Task: estimate the DFT-r2SCAN result for Bi3DyO6 (space group R-3).
Answer: volume 17.3 A^3/atom

Task: estimate the DFT-HSE06 result for Sc7La8SrO24 (space group P-1).
Answer: volume 13.7 A^3/atom